AlPt (P2/m, monoclinic)
functional: DFT-r2SCAN
lattice parameter a: 3.028 Å
cell length b: 3.082 Å
c-axis length: 3.090 Å
crystal density: 12.79 g cm⁻³
avg. NN distance rNN: 2.656 Å
average distance between Pt and its 8 nearest neighbours: 2.656 Å
measured: AlPt (P213): density 12.8 g/cm³ (X-ray)